H-Si(111) surface with each top Si atom singly terminated, etch step (*Si)Si(OH)3 + H2O(g) → *SiH + Si(OH)4(g) (H2O breaking the last Si-Si back bond; once the site has reacted with 2 H2O), supercell cross-section 1.15 nm²; HSE06-D3(BJ)//r2SCAN+rVV10 (remark: r2SCAN+rVV10 missed its lab check on barriers; may include the relief of strain in an etched pit); reverse barrier from the adsorbed products 2.63 eV
near-interface oxygen vacancy in a-SiO₂/a-InGaZnO₄, 0.3 Å into the amorphous SiO2 from interface 1, total charge +2, reaction: H in the O vacancy + H on a nearby anion → the vacancy + H2; DFT-HSE06 (remark: one path at one site in one model; the H2 is bound to the site; the end is hardly a minimum; not checked against measurements); reverse reaction barrier 0.00 eV; reaction energy, ΔE 1.95 eV
normal O site near the interface of an amorphous HfO₂ film on amorphous InGa₃Zn₂O₈, 2.0 Å into the amorphous HfO2 from interface 1, total charge +1, reaction: O-H → H on another O, sought towards the channel's middle; DFT-r2SCAN (remark: one path at one site in one model; the products have a lower arrangement; not checked against measurements); reverse reaction barrier 0.92 eV
fluorinated rutile GeO2(110), with 5.6 terminal F and 5.6 bridging F per nm², etch step *GeF2 + HF(g) → *GeF2-F + H (on 1 O) (HF splitting its H-F bond), at a site with one Ge that starts bonded to O at 1.84, O at 1.84, O at 1.86, O at 1.86, F at 1.92 and F at 1.92 Å, 1.07 nm² cell; HSE06-D3(BJ)//r2SCAN+rVV10 (remark: not checked against measurements; other bonds change too; sensitive to the slab's thickness; the product isn't quite the equation's); reverse barrier height 0.47 eV
near-interface N dangling bond back-bonded to two Si for Si₃N₄ on polar GaN faces, 1.8 Å into the amorphous Si3N4 from interface 2, the N face, (000-1), of GaN against Si3N4, total charge 0, reaction: among the atoms of N• + H2, a step that breaks N-H and N-H and forms N-H; LC-ωPBE (remark: one path at one site in one model; a more direct path may be much lower; an end point may not be fully relaxed; more than one step, with one saddle converged; the products have a lower arrangement; not checked against measurements); reverse reaction barrier 0.19 eV
Ga dangling bond with two Sb and one O back-bond near the Al₂O₃/Ga-terminated GaSb(001) interface, 0.2 Å into the GaSb from interface 1, the upper cation-terminated (001) face of GaSb against Al2O3, total charge 0, reaction: Ga• + H2 → Ga-H + H; DFT-HSE06 (remark: one path at one site in one model; the released atom ends up bonded, not free; the products have a lower arrangement; not checked against measurements); reverse reaction barrier 0.92 eV; reaction energy, ΔE 0.42 eV
N3≡Ga• dangling bond near the SiO₂/Al₀.₂₅Ga₀.₇₅N polar-face interfaces, 0.6 Å into the Al0.25Ga0.75N from interface 1, the metal face, (0001), of Al0.25Ga0.75N against SiO2, total charge 0, reaction: Ga• + HF → Ga-F + H; RPBE (remark: one path at one site in one model; the released atom ends up bonded, not free; an end point may not be fully relaxed; a doubtful saddle; no saddle lies above both ends; more than one step, with one saddle converged; the path dips below its end; not checked against measurements); reverse reaction barrier 0.88 eV
a Si dangling bond (backed by three C) near the interface of SiO2 on the polar faces of 4H-SiC (model 3), 0.6 Å into the 4H-SiC from interface 1, the Si face, (0001), of 4H-SiC against SiO2, total charge +1, reaction: Si-H → bare Si + H in a nearby bond; HISS (remark: one path at one site in one model; the bonds that change differ from those named; the same calculation in HSE06 missed its lab check); reverse reaction barrier 1.01 eV
α-AlF₃(011̄2) plus one AlF₃ unit, ligand transfer F* + BCl3 → Cl* + BFCl2, which hands Cl to the added Al atom (originally bonded to 5 F; already with 2 Cl in place of as many F), 1.92 nm^2 surface supercell; rev-vdW-DF2//r2SCAN+rVV10 (remark: r2SCAN+rVV10 missed its lab check on barriers; a higher saddle may lie on the way; other bonds change too; the barrier may be largely the molecule's release from another site); reverse barrier from the adsorbed products 0.40 eV
H-covered GaN(0001), reaction InCH3(g) + H* → InH(CH3)* (insertion in a surface bond) at a surface Ga atom, H on three top atoms in four, 1.05 nm² cell; HSE06-D3(BJ)//r2SCAN+rVV10 (remark: not checked against measurements; other bonds change too); activation energy of the reverse reaction 1.62 eV
OH-terminated α-cristobalite SiO₂(101), 4.9 single SiOH/nm², reaction O-Sn(NMe2)3* → O-SnH(NMe2)2* + MeN=CH2 (β-hydride elimination; following O-H* + Sn(NMe2)4 → O-Sn(NMe2)3* + HNMe2; the grafted Sn is bonded to one O of the surface), periodic surface cell, 1.63 nm²; ωB97M-V//r2SCAN+rVV10 (remark: not checked against measurements; other bonds change too); reverse barrier from the adsorbed products 2.03 eV
an N dangling bond (backed by three Ga) near the interface of Al2O3 on GaN(0001), 1.1 Å into the GaN from interface 2, the N face, (000-1), of GaN against Al2O3, total charge 0, reaction: N• + H2 → N-H + H; r2SCAN+rVV10 (remark: one path at one site in one model; the released atom ends up bonded, not free; a doubtful saddle; no saddle lies above both ends; not checked against measurements); reverse reaction barrier 0.77 eV
AlN(0001) with 75% of the top-layer Al atoms terminated by NH₂ and 25% by NH₃, etch step *Al + *NH2 + HCl(g) → *Al-Cl + NH3(g) (HCl turning NH2 into NH3), supercell cross-section 1.00 nm²; HSE06-D3(BJ)//r2SCAN+rVV10 (remark: not checked against measurements; a higher saddle may lie on the way; a lower path may exist; the polar slab has an unscreened field; the saddle covers only a later part of the step; the saddle covers only part of the step; the saddle may be that of another motion); reverse barrier from the adsorbed products 1.39 eV
•Ge≡Ge3 defect near the SiO₂/Ge(001) interface, 0.7 Å into the Ge from interface 1, total charge +1, reaction: Ge-H + H on an anion → bare Ge + H2; DFT-HSE06 (remark: one path at one site in one model; not checked against measurements); reverse reaction barrier 0.31 eV
adsorbate-free wurtzite ZnO(101̄0), ligand transfer O* + Htfac → O-H* + tfac* (tfac = trifluoroacetylacetonate), which hands tfac to a top Zn atom (originally bonded to 3 O), 1.34 nm^2 surface supercell; r2SCAN+rVV10 (remark: not checked against measurements; a higher saddle may lie on the way; a lower path may exist; the saddle covers only a later part of the step; the saddle covers only part of the step; the saddle may be that of another motion); activation energy of the reverse reaction 0.36 eV
clean GaAs(111)B-2×2, reaction In(CH3)3(g) → In(CH3)2* + CH3* (dissociative adsorption) at two atoms of one trimer (bare As and bare As), 1.66 nm² cell; rev-vdW-DF2//r2SCAN+rVV10 (remark: r2SCAN+rVV10 missed its lab check on barriers; other bonds change too); activation energy of the reverse reaction 0.58 eV
a Si dangling bond (backed by two Si and one O) near the interface of SiO2 on Si(001) (model 3), 0.7 Å into the Si from interface 2, total charge +1, reaction: Si-H → bare Si + H in a nearby bond; HISS (remark: one path at one site in one model; the same calculation in HSE06 missed its lab check); reverse reaction barrier 0.86 eV
missing O atom near the interface of an Al₂O₃ film on Ge(001), 0.4 Å into the amorphous Al2O3 from interface 1, the upper (001) face of Ge against Al2O3, total charge +1, reaction: H in the O vacancy → the vacancy + H on a nearby anion; DFT-r2SCAN (remark: one path at one site in one model; an end point may not be fully relaxed; may include a change elsewhere in the stack; the products have a lower arrangement; not checked against measurements); reverse reaction barrier 1.27 eV; reaction energy, ΔE 0.81 eV
near-interface oxygen vacancy in a-Al₂O₃/a-InGaZnO₄, 1.4 Å into the amorphous Al2O3 from interface 2, total charge +1, reaction: H in the O vacancy → the vacancy + H on a nearby anion; DFT-HSE06 (remark: one path at one site in one model; may include a change elsewhere in the stack; more than one step, with one saddle converged; the products have a lower arrangement; not checked against measurements); reverse reaction barrier 1.01 eV
otherwise clean silicon (001)-(2×1) surface, reaction H* + H* → H2(g) (recombinative desorption) at facing atoms of two dimer rows (Si-H and Ge-H), periodic surface cell, 2.36 nm²; RPBE//r2SCAN+rVV10 (remark: r2SCAN+rVV10 missed its lab check on barriers; a bare dimer is flat rather than buckled in some state; a spin crossing wasn't calculated; a state with two lone dangling bonds may have a lower, spin-polarized form; its electronic state is in doubt); reverse barrier from the adsorbed products 0.41 eV
N dangling bond with three Ga back bonds close to the interface of HfO₂ on (0001) GaN, 1.1 Å into the GaN from interface 2, the N face, (000-1), of GaN against HfO2, total charge 0, reaction: N• + H2 → N-H + H; HISS (remark: one path at one site in one model; the released atom ends up bonded, not free; may include a change elsewhere in the stack; not checked against measurements); reverse reaction barrier 1.54 eV
a Si dangling bond (backed by two Si and one O) near the interface of HfSiO4 on Si(001), 0.6 Å into the Si from interface 2, the lower (001) face of Si against HfSiO4, total charge 0, reaction: Si• + H2O → Si-OH + H; DFT-r2SCAN (remark: one path at one site in one model; the bonds that change differ from those named; the released atom ends up bonded, not free; the products have a lower arrangement; not checked against measurements); reverse reaction barrier 0.72 eV
4H-SiC (0001̄) surface with all dangling bonds capped by H, reaction H* + H* → H2(g) (recombinative desorption) at two neighbouring top atoms (C-H and C-H), periodic surface cell, 0.98 nm²; rev-vdW-DF2//r2SCAN+rVV10 (remark: r2SCAN+rVV10 missed its lab check on barriers; a spin crossing wasn't calculated; its electronic state is in doubt); reverse barrier from the adsorbed products 0.16 eV
chlorinated rutile TiO2(110), with 2.6 terminal Cl and 2.6 bridging Cl per nm², etch step *TiCl2 + *O + HF(g) + H2O(g) → *TiCl2-F + *O-H + H2O(g) (HF splitting its H-F bond over TiCl2 and O, with H2O as the proton's relay), at a site where one Ti atom starts bonded to O at 1.83, O at 1.84, O at 1.96, O at 2.01, Cl at 2.47, Cl at 2.50 Å, 1.15 nm² cell; HSE06-D3(BJ)//r2SCAN+rVV10 (remark: not checked against measurements; a barrierless path may exist; a higher saddle may lie on the way; includes the strain of a crowded layer; other bonds change too; sensitive to the slab's thickness; the barrier may be largely the molecule's release from another site; the product isn't quite the equation's; the saddle covers only a later part of the step; the saddle covers only part of the step); reverse barrier from the adsorbed products 0.30 eV